First-principles data

| Crystal | Symmetry | Functional | CIELAB lightness L* | CIELAB a* | b* | Chroma in the CIE L*a*b* colour space |
|---|---|---|---|---|---|---|
| Co₂₁W₂B₆ | Fm3̄m | r2SCAN meta-GGA | 80 | 1 | 3 | 3 |
| Cs3Ag2I7 | I4/mmm | r²SCAN+rVV10 | 25 | 24 | -10 | 26 |
| Cu₃Pt₄Sb | I4/mmm | r2SCAN meta-GGA | 79 | 2 | 0.00 | 2 |
| Al₂ZnSr₂ | C2/m | r2SCAN meta-GGA | 77 | 1 | -1 | 2 |
| LaMgCdGe2 | I-4m2 | r2SCAN meta-GGA | 79 | 0.00 | 6 | 6 |
| Ir₄Sc₄Y₅ | I4/m | r2SCAN meta-GGA | 73 | 5 | -3 | 6 |
| Zn₂CuLa | Cmcm | r2SCAN meta-GGA | 84 | -2 | 3 | 4 |
| Ir₅NbTi₄ | P4/mmm | r2SCAN meta-GGA | 79 | -1 | -1 | 2 |
| ZnRuSr₂N | P4/mmm | r2SCAN meta-GGA | 81 | -1 | -1 | 1 |
| Ru₃La₂Si₅ | Ibam | r2SCAN meta-GGA | 73 | 0.00 | 4 | 4 |
| DyNi2Ge2 | I4/mmm | r2SCAN meta-GGA | 68 | 1 | -2 | 2 |
| Ca2LaNi4In2 | C2/m | r2SCAN meta-GGA | 79 | 0.00 | 2 | 2 |